O-site C with added H close to the a-Al2O3/a-InGaZn4O7 interface, depth in a-Al2O3 = 0.3 Å, relative to interface 1
functional: r²SCAN
remark: one site in one model; a metastable level in HSE06; includes a wider rearrangement of the stack; the same calculation in HSE06 missed its lab check
+4/+3 trap level above the valence band edge of amorphous InGaZn4O7: 0.09 eV

Zn_Hf point defect close to the interface of amorphous HfO2 on amorphous InGaZn4O7, distance to interface 2 = 1.0 Å, in a-HfO2, O coordination number 7
functional: HISS
remark: one site in one model; a metastable level in HSE06; includes a wider rearrangement of the stack; involves a charge at which the stack's own anions bond to each other; the same calculation in HSE06 missed its lab check
+1/0 trap level above the valence band edge of amorphous InGaZn4O7: 1.84 eV